Calculated properties

1. Se3Te3TiZr2 in Cm: rev-vdW-DF2 density of states N(E) averaged over approximately E_F ± 0.4 eV 0.364 states/eV per atom